Calculated properties

In2AgAu9 (space group I4/mmm, No. 139) (I4/mmm ordering, 67% unlike pairs) was studied in SevenNet-0 (machine-learned potential), where its formation energy equals -0.1 eV per atom.

Sr2NI (space group R-3m, No. 166) was studied in PET-OMat-S (machine-learned potential), where its formation energy equals -1.2 eV per atom.

Within LAK, Ru5NbGe4 (space group P4/mmm, No. 123) is found to have a formation energy of -0.2 eV per atom.

WNb2ZrC4 (space group C2/m, No. 12) was studied in GGA-PBEsol, where its formation energy equals -0.5 eV per atom.

RuY (space group R-3m, No. 166) was studied in GGA-PBEsol, where its formation energy equals 0.1 eV per atom.

Within PET-OMat-S (machine-learned potential), CsPbBr3 (space group Cmcm) is found to have a formation energy of -1.5 eV per atom.

CaSbO3 (space group R-3) was studied in HSE (remark: doubtful: it includes the strain energy of another functional's geometry), where its formation energy equals -2.0 eV per atom.

Within HSE, CaPbMo2O8 (space group I-4) is found to have a formation energy of -2.2 eV per atom.

C3H20N4S10 (space group Fmm2, No. 42) was studied in PET-OMAD-S+D3(BJ) (machine-learned potential), where its formation energy equals -0.3 eV per atom.

Within rSCAN, Ru2LaScO6 (space group C2/m, No. 12) (remark: doubtful: it includes the strain energy of another functional's geometry) is found to have a formation energy of -2.1 eV per atom.

Al2Ga2NP3 (space group Cm, No. 8) was studied in GGA-PBEsol, where its formation energy equals -0.5 eV per atom.

Within GGA-PBEsol, AuK3S2 (space group R32, No. 155) is found to have a formation energy of -0.8 eV per atom.

GaCoSrO6 (space group P-31c, No. 163) was studied in r2SCAN-L (remark: doubtful: it includes the strain energy of another functional's geometry), where its formation energy equals -1.4 eV per atom.

InMo3C2 (space group P6_3/mmc, No. 194) was studied in r²SCAN, where its formation energy equals 0.0 eV per atom.

Within PET-OMat-S (machine-learned potential), NiCo3Y2Si4 (space group C222, No. 21) is found to have a formation energy of -0.8 eV per atom.

Within LDA, Ge2BiO3 (space group C2/m, No. 12) (remark: doubtful: it includes the strain energy of another functional's geometry) is found to have a formation energy of -1.2 eV per atom.

Within BLYP, Zr2PdNi3In2 (space group P-4m2) is found to have a formation energy of -0.4 eV per atom.

Within r²SCAN, AlIr2Ta2 (space group P4/mbm, No. 127) is found to have a formation energy of -0.5 eV per atom.

Within HSE, In2AgLiSe4 (space group I-4, No. 82) is found to have a formation energy of -0.8 eV per atom.

AlLa4SiNO8 (space group P2_1/c, No. 14) was studied in BLYP (remark: doubtful: it includes the strain energy of another functional's geometry), where its formation energy equals -3.4 eV per atom.

Pt3Ti5 (space group P-4m2, No. 115) was studied in WC (remark: doubtful: it includes the strain energy of another functional's geometry), where its formation energy equals -0.8 eV per atom.

H2Zn2O3 (space group P-3m1) was studied in RPA@r2SCAN (remark: doubtful: it includes the strain energy of another functional's geometry), where its formation energy equals -1.4 eV per atom.

Within r²SCAN, FeScNa2O4 (space group P2/m, No. 10) is found to have a formation energy of -2.5 eV per atom.

Within PET-OMat-S (machine-learned potential), Pd2Ni3B2 (space group C2/m) is found to have a formation energy of -0.2 eV per atom.

Within rev-vdW-DF2, PtTiS2Te2 (space group P2/m, No. 10) is found to have a formation energy of -0.7 eV per atom.

AlSBr (space group C2/m, No. 12) was studied in LDA (remark: doubtful: it includes the strain energy of another functional's geometry), where its formation energy equals -1.3 eV per atom.

HgAg2Yb3Ge3 (space group Imm2, No. 44) was studied in LAK (remark: doubtful: it includes the strain energy of another functional's geometry), where its formation energy equals -0.4 eV per atom.

ZrLiNO (space group Pmmn, No. 59) was studied in GGA-PBEsol, where its formation energy equals -2.2 eV per atom.

Within r²SCAN, SrAg2Te2 (space group C2/c) is found to have a formation energy of -0.8 eV per atom.

Within r²SCAN, CoGe2 (space group C2/m) is found to have a formation energy of 0.0 eV per atom.

Zn3Ni6V2Ta (space group Cmmm, No. 65) was studied in PET-OMat-S (machine-learned potential), where its formation energy equals -0.2 eV per atom.

MoSi2-type Pd2Hf was studied in RPA@PBEsol (remark: doubtful: it includes the strain energy of another functional's geometry), where its formation energy equals -0.8 eV per atom.